First-principles data

With DFT (r2SCAN), we obtain for Au3La2Ge [Pmm2, No. 25] a La 5d partial density of states at the Fermi level per eV per La atom of 0.74, a La 4f partial density of states at the Fermi level per eV per La atom of 0.10, an Au 5d partial density of states at the Fermi level per eV per Au atom of 0.058, a Ge 4s partial density of states at the Fermi level per eV per Ge atom of 0.028 and a Ge 4p partial density of states at the Fermi level per eV per Ge atom of 0.53.
Calculations on Sc4CuAg [F-43m] with DFT (r2SCAN) yield a Sc 3d partial density of states at the Fermi level per eV per Sc atom of 1.12, a Cu 3d partial density of states at the Fermi level per eV per Cu atom of 0.079 and an Ag 4d partial density of states at the Fermi level per eV per Ag atom of 0.066.
Calculations on Pa2BeB10 [Pbam] with DFT (r2SCAN) yield a Pa 6d partial density of states at the Fermi level per eV per Pa atom of 0.32, a Pa 5f partial density of states at the Fermi level per eV per Pa atom of 2.20 and a B 2p partial density of states at the Fermi level per eV per B atom of 0.091.
Calculations on YGeBi [Cmcm, No. 63] with r2SCAN+rVV10 yield an Y 4d partial density of states at the Fermi level per eV per Y atom of 0.39, a Ge 4s partial density of states at the Fermi level per eV per Ge atom of 0.016, a Ge 4p partial density of states at the Fermi level per eV per Ge atom of 0.18, a Bi 6s partial density of states at the Fermi level per eV per Bi atom of 0.043 and a Bi 6p partial density of states at the Fermi level per eV per Bi atom of 0.26.
With DFT (r2SCAN), we obtain for La2Pd5Zn2 [P4/mmm] a La 5d partial density of states at the Fermi level per eV per La atom of 0.75, a La 4f partial density of states at the Fermi level per eV per La atom of 0.084, a Pd 4d partial density of states at the Fermi level per eV per Pd atom of 0.15 and a Zn 3d partial density of states at the Fermi level per eV per Zn atom of 0.011.
With DFT (r2SCAN), we obtain for MoNbTi2 [F-43m, No. 216] a Ti 3d partial density of states at the Fermi level per eV per Ti atom of 0.94, a Nb 4d partial density of states at the Fermi level per eV per Nb atom of 0.76 and a Mo 4d partial density of states at the Fermi level per eV per Mo atom of 0.75.
Calculations on SnGa4In3 [Pmmn, No. 59] with DFT (r2SCAN) yield an In 5s partial density of states at the Fermi level per eV per In atom of 0.12, an In 5p partial density of states at the Fermi level per eV per In atom of 0.31, a Ga 4s partial density of states at the Fermi level per eV per Ga atom of 0.087, a Ga 4p partial density of states at the Fermi level per eV per Ga atom of 0.33, a Sn 5s partial density of states at the Fermi level per eV per Sn atom of 0.087 and a Sn 5p partial density of states at the Fermi level per eV per Sn atom of 0.39.
With DFT (r2SCAN), we obtain for Al3CuRu2 [Cmmm, No. 65] a Ru 4d partial density of states at the Fermi level per eV per Ru atom of 0.46, a Cu 3d partial density of states at the Fermi level per eV per Cu atom of 0.15 and an Al 3p partial density of states at the Fermi level per eV per Al atom of 0.20.
With DFT (r2SCAN), we obtain for CoMn3 [Cmcm, No. 63] a Mn 3d partial density of states at the Fermi level per eV per Mn atom of 0.37 and a Co 3d partial density of states at the Fermi level per eV per Co atom of 0.21.
With DFT (r2SCAN), we obtain for Sn3Pt4Ca2Sb [P-4m2, No. 115] a Ca 3d partial density of states at the Fermi level per eV per Ca atom of 0.31, a Pt 5d partial density of states at the Fermi level per eV per Pt atom of 0.27, a Sn 5s partial density of states at the Fermi level per eV per Sn atom of 0.071, a Sn 5p partial density of states at the Fermi level per eV per Sn atom of 0.46, a Sb 5s partial density of states at the Fermi level per eV per Sb atom of 0.069 and a Sb 5p partial density of states at the Fermi level per eV per Sb atom of 0.25.
Calculations on Y2Pd5Ga4 [Fmmm] with DFT (r2SCAN) yield an Y 4d partial density of states at the Fermi level per eV per Y atom of 0.86, a Pd 4d partial density of states at the Fermi level per eV per Pd atom of 0.28, a Ga 4s partial density of states at the Fermi level per eV per Ga atom of 0.045 and a Ga 4p partial density of states at the Fermi level per eV per Ga atom of 0.50.
Calculations on ScHf2ZrAs4 [P2/m] with DFT (r2SCAN) yield a Sc 3d partial density of states at the Fermi level per eV per Sc atom of 0.46, a Hf 5d partial density of states at the Fermi level per eV per Hf atom of 0.68, a Zr 4d partial density of states at the Fermi level per eV per Zr atom of 0.91, an As 4s partial density of states at the Fermi level per eV per As atom of 0.008 and an As 4p partial density of states at the Fermi level per eV per As atom of 0.11.